Relaxed structures from a DFT study of Pd on Ta's site at the 1/2⟨111⟩ edge dislocation in Ta (Im-3m)

They can include metastable forms and reference structures, such as a clean host or a free molecule. Learned potentials proposed many of the starting structures, and made any amorphous part.

The defect in the dipole's cell (PdTa413), relaxed in PBEsol with the first 233 atoms held:
414
Lattice="32.7401 0 0 0.522 27.8847 -2.6796 0 0 8.0389" pbc="T T T"
Ta 11.855 17.828 -1.352
Ta 6.124 22.392 -1.351
Ta 9.01 22.459 -1.354
Ta 11.891 22.471 -1.352
Ta 3.021 26.77 -1.357
Ta 6.016 26.922 -1.368
Ta 8.977 27.024 -1.365
Ta 6.289 17.736 -1.341
Ta 9.064 17.816 -1.35
Ta 11.919 27.045 -1.347
Ta 14.866 26.98 -1.337
Ta 6.184 5.792 -0.051
Ta 9.29 5.956 -0.074
Ta 5.526 10.532 -0.064
Ta 8.22 10.731 -0.057
Ta 0.45 1.016 0.001
Ta 18.372 1.148 -0.014
Ta 3.452 1.175 -0.011
Ta 6.456 1.334 -0.024
Ta 15.372 1.312 -0.002
Ta 9.433 1.44 -0.022
Ta 12.394 1.43 0
Ta 24.4 5.441 -0.013
Ta 27.278 5.415 -0.011
Ta 30.16 5.448 -0.01
Ta 0.31 5.53 -0.017
Ta 21.514 5.519 -0.007
Ta 3.221 5.647 -0.031
Ta 18.609 5.633 0.006
Ta 15.654 5.775 0.022
Ta 32.836 10.195 -0.029
Ta 2.827 10.346 -0.049
Ta 16.301 10.52 0.037
Ta 13.612 10.721 0.035
Ta 10.917 10.816 -0.008
Ta 5.425 15.317 -0.012
Ta 8.166 15.443 -0.017
Ta 13.68 15.44 -0.005
Ta 10.923 15.487 -0.01
Ta 5.278 20.05 0.007
Ta 8.097 20.133 -0.005
Ta 13.757 20.134 -0.019
Ta 10.927 20.164 -0.012
Ta 5.075 24.625 -0.025
Ta 8.014 24.724 -0.022
Ta 13.852 24.733 -0.004
Ta 10.933 24.766 -0.014
Ta 12.561 5.95 0.053
Ta 7.46 8.271 1.176
Ta 10.058 8.4 1.231
Ta 26.304 3.124 1.326
Ta 29.222 3.143 1.336
Ta 23.382 3.18 1.318
Ta 32.152 3.226 1.341
Ta 20.44 3.291 1.316
Ta 2.375 3.358 1.334
Ta 17.459 3.445 1.331
Ta 5.379 3.523 1.317
Ta 14.437 3.62 1.349
Ta 8.407 3.675 1.308
Ta 11.422 3.705 1.332
Ta 26.337 7.727 1.329
Ta 29.168 7.74 1.324
Ta 23.509 7.775 1.338
Ta 31.992 7.807 1.313
Ta 2.052 7.918 1.29
Ta 4.8 8.064 1.252
Ta 4.556 12.866 1.307
Ta 7.261 13.045 1.297
Ta 10 13.134 1.318
Ta 7.211 17.77 1.335
Ta 9.994 17.827 1.328
Ta 12.784 17.816 1.326
Ta 4.193 22.325 1.336
Ta 7.087 22.419 1.327
Ta 9.971 22.469 1.326
Ta 12.85 22.462 1.329
Ta 4.022 26.824 1.318
Ta 15.854 26.941 1.343
Ta 7.006 26.964 1.311
Ta 9.959 27.041 1.319
Ta 12.899 27.032 1.338
Ta 20.7 7.869 1.353
Ta 17.931 8 1.388
Ta 15.235 8.176 1.435
Ta 15.479 12.982 1.357
Ta 12.756 13.113 1.352
Ta 4.455 17.65 1.35
Ta 12.629 8.385 1.503
Ta 4.202 5.692 2.644
Ta 7.202 5.856 2.614
Ta 10.363 5.958 2.646
Ta 1.011 10.242 2.645
Ta 3.728 10.404 2.624
Ta 6.424 10.602 2.617
Ta 9.121 10.777 2.63
Ta 1.449 1.067 2.677
Ta 4.454 1.229 2.664
Ta 16.371 1.258 2.674
Ta 7.45 1.376 2.654
Ta 13.385 1.398 2.68
Ta 10.42 1.453 2.664
Ta 25.359 5.426 2.667
Ta 28.238 5.42 2.67
Ta 22.477 5.488 2.669
Ta 31.122 5.47 2.668
Ta 1.277 5.566 2.659
Ta 19.581 5.592 2.681
Ta 16.645 5.724 2.694
Ta 13.601 5.907 2.734
Ta 17.199 10.456 2.713
Ta 14.51 10.66 2.716
Ta 11.815 10.803 2.696
Ta 3.613 15.205 2.676
Ta 6.336 15.366 2.664
Ta 14.595 15.405 2.675
Ta 9.084 15.467 2.664
Ta 11.843 15.481 2.672
Ta 6.216 20.083 2.682
Ta 9.04 20.15 2.671
Ta 11.871 20.161 2.666
Ta 3.096 24.533 2.661
Ta 6.058 24.664 2.655
Ta 8.988 24.746 2.66
Ta 14.828 24.707 2.678
Ta 11.906 24.763 2.67
Ta 8.321 8.349 3.827
Ta 5.696 8.124 3.917
Ta 27.276 3.122 4.009
Ta 21.424 3.248 3.995
Ta 24.357 3.154 4
Ta 30.196 3.165 4.017
Ta 0.395 3.265 4.02
Ta 3.371 3.411 4.008
Ta 18.457 3.39 4.005
Ta 6.389 3.582 3.99
Ta 15.448 3.561 4.022
Ta 9.412 3.696 3.997
Ta 12.428 3.689 4.02
Ta 27.281 7.724 4.008
Ta 0.189 7.84 3.988
Ta 21.633 7.833 4.026
Ta 24.45 7.754 4.015
Ta 30.111 7.757 4.001
Ta 2.975 7.963 3.957
Ta 10.906 8.393 4.021
Ta 2.755 12.745 3.994
Ta 5.456 12.93 3.983
Ta 8.17 13.087 3.979
Ta 10.92 13.139 4.009
Ta 13.668 13.081 4.038
Ta 5.37 17.695 4.024
Ta 8.136 17.797 4.011
Ta 10.925 17.831 4.008
Ta 13.711 17.797 4.004
Ta 5.159 22.36 4.012
Ta 8.049 22.442 4.005
Ta 13.809 22.446 4.009
Ta 10.931 22.473 4.006
Ta 2.019 26.716 4.007
Ta 5.021 26.875 3.994
Ta 16.845 26.896 4.022
Ta 7.993 26.998 3.992
Ta 10.939 27.048 4.005
Ta 13.882 27.01 4.021
Ta 18.849 7.953 4.055
Ta 16.126 8.109 4.093
Ta 13.497 8.335 4.184
Ta 17.372 1.202 5.349
Ta 5.456 1.284 5.339
Ta 8.444 1.413 5.335
Ta 26.318 5.417 5.347
Ta 29.198 5.43 5.35
Ta 23.439 5.462 5.347
Ta 32.085 5.498 5.346
Ta 2.246 5.605 5.333
Ta 5.189 5.74 5.317
Ta 8.249 5.922 5.276
Ta 1.921 10.292 5.318
Ta 4.627 10.466 5.299
Ta 7.32 10.672 5.3
Ta 10.018 10.806 5.327
Ta 7.25 15.409 5.342
Ta 10.004 15.482 5.346
Ta 12.814 20.15 5.343
Ta 9.983 20.16 5.349
Ta 4.088 24.581 5.337
Ta 7.038 24.697 5.336
Ta 9.961 24.76 5.342
Ta 32.195 0.968 5.363
Ta 2.45 1.121 5.352
Ta 11.407 1.449 5.353
Ta 14.378 1.357 5.36
Ta 20.549 5.554 5.356
Ta 17.63 5.677 5.368
Ta 14.644 5.837 5.394
Ta 11.507 5.959 5.377
Ta 18.097 10.394 5.388
Ta 15.404 10.589 5.397
Ta 12.712 10.77 5.39
Ta 4.518 15.263 5.351
Ta 12.762 15.465 5.354
Ta 4.345 20.013 5.374
Ta 7.156 20.11 5.358
Ta 12.879 24.753 5.352
Ta 9.189 8.391 6.52
Ta 3.892 8.011 6.624
Ta 6.586 8.191 6.572
Ta 25.331 3.135 6.682
Ta 28.249 3.129 6.692
Ta 22.405 3.211 6.675
Ta 31.172 3.193 6.699
Ta 1.382 3.31 6.697
Ta 19.451 3.338 6.679
Ta 4.373 3.466 6.682
Ta 16.456 3.501 6.696
Ta 7.401 3.637 6.664
Ta 10.419 3.708 6.684
Ta 13.432 3.663 6.708
Ta 25.393 7.737 6.691
Ta 28.225 7.728 6.686
Ta 22.569 7.802 6.701
Ta 31.052 7.78 6.677
Ta 1.123 7.877 6.66
Ta 19.771 7.909 6.722
Ta 3.656 12.804 6.67
Ta 6.357 12.991 6.659
Ta 14.575 13.037 6.719
Ta 9.083 13.117 6.666
Ta 11.839 13.132 6.7
Ta 17.023 8.051 6.76
Ta 14.357 8.252 6.83
Ta 11.758 8.401 6.805
Ta 25.49 17.118 -1.382
Ta 22.804 17.301 -1.396
Ta 20.109 17.494 -1.389
Ta 17.391 17.651 -1.372
Ta 14.635 17.769 -1.359
Ta 26.724 21.901 -1.379
Ta 23.593 22.026 -1.376
Ta 20.584 22.204 -1.363
Ta 17.66 22.335 -1.356
Ta 14.769 22.426 -1.351
Ta 23.837 26.514 -1.362
Ta 20.848 26.678 -1.354
Ta 28.178 17.096 -1.341
Ta 30.876 17.237 -1.308
Ta 0.83 17.43 -1.307
Ta 3.542 17.599 -1.324
Ta 29.994 21.977 -1.298
Ta 33.033 22.152 -1.327
Ta 3.227 22.285 -1.34
Ta 26.799 26.423 -1.348
Ta 29.762 26.476 -1.336
Ta 32.755 26.611 -1.345
Ta 17.846 26.845 -1.339
Ta 24.696 19.53 -0.174
Ta 22.083 19.767 -0.08
Ta 19.355 19.935 -0.055
Ta 27.267 0.836 -0.006
Ta 24.329 0.869 -0.022
Ta 30.214 0.891 0.003
Ta 21.371 0.986 -0.027
Ta 24.497 10.09 -0.008
Ta 27.284 10.058 -0.013
Ta 30.071 10.096 -0.017
Ta 21.732 10.192 0.004
Ta 19 10.336 0.022
Ta 27.295 14.744 -0.02
Ta 24.544 14.81 -0.036
Ta 30.035 14.814 0.012
Ta 21.82 14.959 -0.038
Ta 32.744 14.971 0.012
Ta 2.709 15.148 0
Ta 19.128 15.148 -0.022
Ta 16.418 15.312 -0.01
Ta 27.271 19.481 0.008
Ta 2.49 19.926 0.032
Ta 16.574 20.054 -0.03
Ta 25.782 24.159 -0.005
Ta 28.812 24.184 0
Ta 22.769 24.311 -0.016
Ta 31.84 24.318 0
Ta 2.105 24.483 -0.015
Ta 19.765 24.493 -0.004
Ta 16.789 24.64 0.003
Ta 32.5 19.774 0.065
Ta 29.854 19.566 0.152
Ta 26.363 12.409 1.323
Ta 29.123 12.429 1.33
Ta 23.61 12.482 1.321
Ta 31.869 12.532 1.331
Ta 20.883 12.626 1.334
Ta 1.851 12.689 1.319
Ta 18.179 12.798 1.346
Ta 26.374 17.072 1.297
Ta 23.671 17.21 1.275
Ta 21.007 17.437 1.295
Ta 18.295 17.599 1.301
Ta 15.554 17.735 1.316
Ta 24.626 21.932 1.287
Ta 27.967 21.936 1.334
Ta 1.276 22.198 1.348
Ta 21.563 22.15 1.307
Ta 18.624 22.298 1.319
Ta 15.73 22.4 1.326
Ta 27.784 26.42 1.342
Ta 24.831 26.467 1.321
Ta 30.759 26.517 1.342
Ta 21.851 26.616 1.324
Ta 1.021 26.665 1.331
Ta 18.846 26.79 1.337
Ta 29.057 17.148 1.358
Ta 31.771 17.307 1.377
Ta 1.729 17.491 1.368
Ta 31.048 22.051 1.368
Pd 25.519 19.378 2.538
Ta 25.453 14.775 2.646
Ta 22.73 14.91 2.643
Ta 22.945 19.704 2.562
Ta 20.257 19.89 2.617
Ta 17.502 20.017 2.645
Ta 23.799 24.228 2.65
Ta 25.31 0.847 2.662
Ta 28.247 0.843 2.679
Ta 22.361 0.939 2.654
Ta 31.201 0.926 2.685
Ta 19.375 1.092 2.661
Ta 25.423 10.073 2.669
Ta 28.212 10.065 2.667
Ta 30.995 10.125 2.66
Ta 22.65 10.153 2.678
Ta 19.906 10.286 2.695
Ta 28.203 14.766 2.669
Ta 30.939 14.862 2.693
Ta 0.903 15.032 2.686
Ta 20.026 15.09 2.654
Ta 17.323 15.26 2.666
Ta 0.647 19.828 2.733
Ta 3.409 19.971 2.703
Ta 14.698 20.112 2.658
Ta 26.794 24.143 2.683
Ta 29.816 24.22 2.688
Ta 20.764 24.432 2.673
Ta 32.842 24.376 2.675
Ta 17.774 24.596 2.683
Ta 28.064 19.511 2.766
Ta 30.704 19.649 2.793
Ta 25.671 21.893 3.945
Ta 27.285 12.405 4.004
Ta 24.527 12.452 4
Ta 30.041 12.454 4.009
Ta 21.791 12.578 4.005
Ta 32.781 12.579 4.007
Ta 19.08 12.741 4.021
Ta 16.38 12.921 4.032
Ta 27.305 17.07 3.997
Ta 24.597 17.163 3.967
Ta 29.978 17.187 4.038
Ta 21.916 17.377 3.96
Ta 2.636 17.546 4.041
Ta 19.203 17.55 3.978
Ta 16.475 17.695 3.992
Ta 28.959 21.932 4.049
Ta 22.57 22.096 3.974
Ta 32.046 22.104 4.043
Ta 2.255 22.242 4.024
Ta 19.593 22.256 4
Ta 16.695 22.369 4.005
Ta 25.818 26.442 4.002
Ta 28.77 26.444 4.025
Ta 22.852 26.556 4
Ta 31.752 26.558 4.019
Ta 19.846 26.734 4.011
Ta 32.673 17.365 4.055
Ta 23.84 19.648 5.181
Ta 26.289 0.836 5.347
Ta 23.346 0.898 5.335
Ta 20.375 1.034 5.337
Ta 26.351 10.06 5.347
Ta 29.142 10.076 5.345
Ta 31.917 10.158 5.336
Ta 23.63 14.85 5.324
Ta 26.365 14.76 5.336
Ta 20.925 15.029 5.328
Ta 18.227 15.206 5.341
Ta 26.425 19.443 5.273
Ta 21.181 19.833 5.275
Ta 18.431 19.98 5.319
Ta 15.635 20.086 5.334
Ta 24.799 24.197 5.34
Ta 29.23 0.865 5.361
Ta 23.571 10.119 5.355
Ta 20.816 10.237 5.368
Ta 29.126 14.779 5.365
Ta 31.843 14.911 5.373
Ta 1.805 15.089 5.363
Ta 15.507 15.361 5.352
Ta 31.606 19.709 5.447
Ta 1.568 19.879 5.401
Ta 27.795 24.164 5.356
Ta 30.819 24.257 5.367
Ta 1.106 24.428 5.351
Ta 21.771 24.372 5.351
Ta 18.766 24.547 5.359
Ta 15.807 24.676 5.361
Ta 28.993 19.517 5.482
Ta 25.445 12.427 6.68
Ta 28.206 12.408 6.686
Ta 22.698 12.526 6.682
Ta 30.956 12.489 6.69
Ta 0.947 12.631 6.683
Ta 19.981 12.685 6.697
Ta 17.279 12.858 6.708

The defect in the dipole's cell (PdTa413), relaxed in PBEsol with the first 230 atoms held:
414
Lattice="32.7401 0 0 0.522 27.8847 -2.6796 0 0 8.0389" pbc="T T T"
Ta 11.855 17.828 -1.352
Ta 14.636 17.769 -1.359
Ta 14.77 22.425 -1.352
Ta 9.01 22.459 -1.354
Ta 11.891 22.471 -1.352
Ta 6.016 26.922 -1.368
Ta 8.977 27.024 -1.365
Ta 6.289 17.736 -1.341
Ta 9.064 17.816 -1.35
Ta 11.919 27.045 -1.347
Ta 14.866 26.98 -1.337
Ta 6.184 5.792 -0.051
Ta 9.29 5.956 -0.074
Ta 5.526 10.532 -0.064
Ta 8.22 10.731 -0.057
Ta 18.372 1.148 -0.014
Ta 6.456 1.334 -0.024
Ta 15.372 1.312 -0.002
Ta 9.433 1.44 -0.022
Ta 12.394 1.43 0
Ta 24.4 5.441 -0.013
Ta 30.16 5.448 -0.01
Ta 0.31 5.53 -0.017
Ta 21.514 5.519 -0.007
Ta 3.221 5.647 -0.031
Ta 18.609 5.633 0.006
Ta 15.654 5.775 0.022
Ta 24.496 10.09 -0.008
Ta 27.282 10.057 -0.012
Ta 30.071 10.093 -0.016
Ta 21.73 10.191 0.004
Ta 32.836 10.195 -0.029
Ta 2.827 10.346 -0.049
Ta 18.999 10.337 0.022
Ta 16.301 10.52 0.037
Ta 13.612 10.721 0.035
Ta 10.917 10.816 -0.008
Ta 5.425 15.317 -0.012
Ta 16.416 15.313 -0.011
Ta 8.166 15.443 -0.017
Ta 13.68 15.44 -0.005
Ta 10.923 15.487 -0.01
Ta 8.097 20.133 -0.005
Ta 13.757 20.134 -0.019
Ta 16.574 20.053 -0.031
Ta 10.927 20.164 -0.012
Ta 8.014 24.724 -0.022
Ta 13.852 24.733 -0.004
Ta 10.933 24.766 -0.014
Ta 12.561 5.95 0.053
Ta 7.46 8.271 1.176
Ta 10.058 8.4 1.231
Ta 20.44 3.291 1.316
Ta 2.375 3.358 1.334
Ta 17.459 3.445 1.331
Ta 5.379 3.523 1.317
Ta 14.437 3.62 1.349
Ta 8.407 3.675 1.308
Ta 11.422 3.705 1.332
Ta 26.337 7.727 1.329
Ta 29.168 7.74 1.324
Ta 23.509 7.775 1.338
Ta 31.992 7.807 1.313
Ta 2.052 7.918 1.29
Ta 4.8 8.064 1.252
Ta 20.884 12.626 1.33
Ta 1.853 12.686 1.319
Ta 18.179 12.797 1.345
Ta 4.556 12.866 1.307
Ta 7.261 13.045 1.297
Ta 10 13.134 1.318
Ta 15.557 17.735 1.316
Ta 7.211 17.77 1.335
Ta 9.994 17.827 1.328
Ta 12.784 17.816 1.326
Ta 7.087 22.419 1.327
Ta 15.732 22.398 1.326
Ta 9.971 22.469 1.326
Ta 12.85 22.462 1.329
Ta 15.854 26.941 1.343
Ta 7.006 26.964 1.311
Ta 9.959 27.041 1.319
Ta 12.899 27.032 1.338
Ta 20.7 7.869 1.353
Ta 17.931 8 1.388
Ta 15.235 8.176 1.435
Ta 15.479 12.982 1.357
Ta 12.756 13.113 1.352
Ta 12.629 8.385 1.503
Ta 4.202 5.692 2.644
Ta 7.202 5.856 2.614
Ta 10.363 5.958 2.646
Ta 1.011 10.242 2.645
Ta 3.728 10.404 2.624
Ta 6.424 10.602 2.617
Ta 9.121 10.777 2.63
Ta 4.454 1.229 2.664
Ta 16.371 1.258 2.674
Ta 7.45 1.376 2.654
Ta 13.385 1.398 2.68
Ta 10.42 1.453 2.664
Ta 25.359 5.426 2.667
Ta 22.477 5.488 2.669
Ta 31.122 5.47 2.668
Ta 1.277 5.566 2.659
Ta 19.581 5.592 2.681
Ta 16.645 5.724 2.694
Ta 13.601 5.907 2.734
Ta 25.423 10.071 2.669
Ta 28.213 10.061 2.667
Ta 30.996 10.12 2.661
Ta 22.649 10.151 2.679
Ta 19.905 10.285 2.695
Ta 17.199 10.456 2.713
Ta 14.51 10.66 2.716
Ta 11.815 10.803 2.696
Ta 17.322 15.259 2.665
Ta 6.336 15.366 2.664
Ta 14.595 15.405 2.675
Ta 9.084 15.467 2.664
Ta 11.843 15.481 2.672
Ta 9.04 20.15 2.671
Ta 14.699 20.112 2.657
Ta 11.871 20.161 2.666
Ta 8.988 24.746 2.66
Ta 14.828 24.707 2.678
Ta 11.906 24.763 2.67
Ta 8.321 8.349 3.827
Ta 5.696 8.124 3.917
Ta 3.371 3.411 4.008
Ta 18.457 3.39 4.005
Ta 6.389 3.582 3.99
Ta 15.448 3.561 4.022
Ta 9.412 3.696 3.997
Ta 12.428 3.689 4.02
Ta 27.281 7.724 4.008
Ta 0.189 7.84 3.988
Ta 21.633 7.833 4.026
Ta 24.45 7.754 4.015
Ta 30.111 7.757 4.001
Ta 2.975 7.963 3.957
Ta 10.906 8.393 4.021
Ta 2.755 12.745 3.994
Ta 19.079 12.739 4.021
Ta 5.456 12.93 3.983
Ta 16.379 12.921 4.033
Ta 8.17 13.087 3.979
Ta 10.92 13.139 4.009
Ta 13.668 13.081 4.038
Ta 16.476 17.695 3.991
Ta 8.136 17.797 4.011
Ta 10.925 17.831 4.008
Ta 13.711 17.797 4.004
Ta 8.049 22.442 4.005
Ta 13.809 22.446 4.009
Ta 10.931 22.473 4.006
Ta 16.845 26.896 4.022
Ta 7.993 26.998 3.992
Ta 10.939 27.048 4.005
Ta 13.882 27.01 4.021
Ta 18.849 7.953 4.055
Ta 16.126 8.109 4.093
Ta 13.497 8.335 4.184
Ta 17.372 1.202 5.349
Ta 5.456 1.284 5.339
Ta 8.444 1.413 5.335
Ta 29.198 5.43 5.35
Ta 23.439 5.462 5.347
Ta 32.085 5.498 5.346
Ta 2.246 5.605 5.333
Ta 5.189 5.74 5.317
Ta 8.249 5.922 5.276
Ta 26.352 10.06 5.348
Ta 29.143 10.073 5.346
Ta 31.918 10.155 5.336
Ta 1.921 10.292 5.318
Ta 4.627 10.466 5.299
Ta 7.32 10.672 5.3
Ta 10.018 10.806 5.327
Ta 18.225 15.203 5.339
Ta 7.25 15.409 5.342
Ta 10.004 15.482 5.346
Ta 12.814 20.15 5.343
Ta 15.638 20.085 5.333
Ta 9.983 20.16 5.349
Ta 7.038 24.697 5.336
Ta 9.961 24.76 5.342
Ta 11.407 1.449 5.353
Ta 14.378 1.357 5.36
Ta 20.549 5.554 5.356
Ta 17.63 5.677 5.368
Ta 14.644 5.837 5.394
Ta 11.507 5.959 5.377
Ta 23.571 10.117 5.355
Ta 20.815 10.236 5.369
Ta 18.097 10.394 5.388
Ta 15.404 10.589 5.397
Ta 12.712 10.77 5.39
Ta 4.518 15.263 5.351
Ta 15.508 15.362 5.352
Ta 12.762 15.465 5.354
Ta 7.156 20.11 5.358
Ta 15.805 24.675 5.359
Ta 12.879 24.753 5.352
Ta 9.189 8.391 6.52
Ta 3.892 8.011 6.624
Ta 6.586 8.191 6.572
Ta 1.382 3.31 6.697
Ta 19.451 3.338 6.679
Ta 4.373 3.466 6.682
Ta 16.456 3.501 6.696
Ta 7.401 3.637 6.664
Ta 10.419 3.708 6.684
Ta 13.432 3.663 6.708
Ta 25.393 7.737 6.691
Ta 28.225 7.728 6.686
Ta 22.569 7.802 6.701
Ta 31.052 7.78 6.677
Ta 1.123 7.877 6.66
Ta 19.771 7.909 6.722
Ta 19.98 12.682 6.695
Ta 3.656 12.804 6.67
Ta 17.279 12.858 6.708
Ta 6.357 12.991 6.659
Ta 14.575 13.037 6.719
Ta 9.083 13.117 6.666
Ta 11.839 13.132 6.7
Ta 17.023 8.051 6.76
Ta 14.357 8.252 6.83
Ta 11.758 8.401 6.805
Ta 25.498 17.122 -1.401
Ta 22.806 17.296 -1.408
Ta 20.112 17.489 -1.396
Ta 17.392 17.649 -1.373
Ta 23.564 22.044 -1.399
Ta 26.645 21.969 -1.419
Ta 20.579 22.206 -1.375
Ta 17.659 22.33 -1.361
Ta 26.808 26.431 -1.351
Ta 23.826 26.535 -1.367
Ta 20.836 26.684 -1.354
Ta 3.018 26.767 -1.356
Ta 28.187 17.122 -1.329
Ta 30.885 17.214 -1.299
Ta 0.839 17.422 -1.296
Ta 3.547 17.598 -1.319
Ta 29.945 21.962 -1.29
Ta 33.015 22.145 -1.312
Ta 3.22 22.284 -1.335
Ta 6.122 22.392 -1.35
Ta 29.764 26.473 -1.345
Ta 32.747 26.597 -1.341
Ta 17.841 26.845 -1.341
Ta 24.717 19.537 -0.198
Ta 22.085 19.773 -0.102
Ta 19.361 19.929 -0.06
Ta 27.271 0.837 -0.011
Ta 24.331 0.878 -0.024
Ta 30.215 0.892 0.002
Ta 0.446 1.011 0
Ta 21.368 0.988 -0.025
Ta 3.451 1.174 -0.011
Ta 27.279 5.415 -0.011
Ta 24.544 14.808 -0.043
Ta 27.286 14.767 -0.015
Ta 30.03 14.812 0.018
Ta 21.831 14.964 -0.04
Ta 32.747 14.956 0.017
Ta 2.711 15.145 0.003
Ta 19.128 15.145 -0.026
Ta 27.304 19.578 -0.03
Ta 2.493 19.925 0.041
Ta 5.279 20.05 0.009
Ta 25.756 24.207 -0.033
Ta 28.784 24.186 -0.007
Ta 22.757 24.319 -0.027
Ta 31.801 24.285 0.008
Ta 2.092 24.473 -0.01
Ta 19.755 24.495 -0.01
Ta 5.073 24.624 -0.024
Ta 16.786 24.637 0.001
Ta 32.511 19.761 0.095
Ta 29.897 19.527 0.176
Ta 26.304 3.123 1.329
Ta 29.222 3.141 1.334
Ta 23.384 3.179 1.319
Ta 32.153 3.225 1.34
Ta 26.365 12.413 1.323
Ta 29.119 12.428 1.331
Ta 23.613 12.482 1.32
Ta 31.867 12.523 1.332
Ta 26.4 17.115 1.289
Ta 23.702 17.223 1.279
Ta 21.009 17.426 1.277
Ta 18.302 17.599 1.3
Ta 24.594 21.963 1.253
Pd 27.798 22.016 1.328
Ta 21.555 22.155 1.296
Ta 4.192 22.325 1.338
Ta 18.625 22.293 1.314
Ta 27.789 26.406 1.329
Ta 24.833 26.472 1.324
Ta 30.75 26.492 1.331
Ta 21.841 26.623 1.323
Ta 1.01 26.654 1.332
Ta 4.017 26.821 1.318
Ta 18.84 26.791 1.335
Ta 29.083 17.14 1.374
Ta 31.782 17.273 1.378
Ta 1.741 17.481 1.379
Ta 4.457 17.648 1.351
Ta 30.985 22.002 1.401
Ta 1.267 22.191 1.357
Ta 25.586 19.488 2.493
Ta 22.981 19.71 2.55
Ta 25.457 14.785 2.642
Ta 22.733 14.904 2.636
Ta 20.029 15.086 2.648
Ta 20.278 19.882 2.607
Ta 17.508 20.014 2.642
Ta 23.779 24.254 2.644
Ta 25.313 0.848 2.659
Ta 28.252 0.845 2.672
Ta 22.356 0.944 2.654
Ta 31.203 0.919 2.684
Ta 1.446 1.063 2.677
Ta 19.371 1.094 2.661
Ta 28.238 5.418 2.669
Ta 28.204 14.772 2.677
Ta 30.94 14.844 2.701
Ta 0.908 15.02 2.692
Ta 3.614 15.204 2.677
Ta 28.172 19.584 2.732
Ta 3.416 19.97 2.709
Ta 6.216 20.084 2.683
Ta 26.792 24.174 2.662
Ta 29.818 24.226 2.691
Ta 20.75 24.437 2.663
Ta 32.824 24.355 2.679
Ta 3.087 24.53 2.663
Ta 17.769 24.594 2.679
Ta 6.056 24.663 2.655
Ta 30.769 19.578 2.849
Ta 0.675 19.821 2.751
Ta 25.637 21.937 3.947
Ta 24.36 3.149 4.001
Ta 27.276 3.117 4.009
Ta 21.426 3.246 3.995
Ta 30.195 3.159 4.016
Ta 0.394 3.263 4.019
Ta 24.528 12.449 3.999
Ta 27.283 12.409 4.005
Ta 30.037 12.45 4.014
Ta 21.791 12.573 4.005
Ta 32.778 12.572 4.009
Ta 27.296 17.114 3.994
Ta 24.6 17.169 3.957
Ta 21.908 17.366 3.953
Ta 19.209 17.546 3.971
Ta 5.37 17.696 4.024
Ta 22.551 22.107 3.964
Ta 32.013 22.084 4.048
Ta 2.241 22.242 4.028
Ta 19.599 22.249 3.988
Ta 5.158 22.36 4.014
Ta 16.695 22.366 4.003
Ta 28.767 26.437 4.009
Ta 25.814 26.459 4.001
Ta 22.84 26.57 3.997
Ta 31.757 26.559 4.022
Ta 2.017 26.714 4.008
Ta 19.838 26.736 4.01
Ta 5.018 26.874 3.995
Ta 29.984 17.157 4.062
Ta 32.679 17.351 4.068
Ta 2.641 17.543 4.05
Ta 28.959 21.974 4.076
Ta 26.457 19.506 5.221
Ta 23.853 19.644 5.189
Ta 26.29 0.84 5.345
Ta 23.345 0.901 5.332
Ta 20.37 1.038 5.336
Ta 26.319 5.416 5.348
Ta 26.37 14.771 5.332
Ta 23.636 14.85 5.313
Ta 20.93 15.027 5.323
Ta 21.185 19.831 5.273
Ta 18.437 19.974 5.311
Ta 24.776 24.223 5.325
Ta 27.788 24.17 5.346
Ta 21.754 24.384 5.338
Ta 4.083 24.578 5.339
Ta 29.231 0.856 5.358
Ta 32.194 0.964 5.362
Ta 2.45 1.119 5.353
Ta 29.118 14.788 5.368
Ta 31.845 14.894 5.382
Ta 1.808 15.086 5.366
Ta 1.577 19.878 5.416
Ta 4.344 20.013 5.378
Ta 30.801 24.248 5.369
Ta 1.088 24.42 5.354
Ta 18.759 24.546 5.354
Ta 29.014 19.527 5.506
Ta 31.625 19.7 5.491
Ta 25.332 3.134 6.683
Ta 28.249 3.126 6.689
Ta 22.405 3.211 6.676
Ta 31.172 3.191 6.697
Ta 25.446 12.426 6.679
Ta 28.203 12.415 6.688
Ta 22.7 12.525 6.681
Ta 30.953 12.481 6.693
Ta 0.946 12.628 6.684
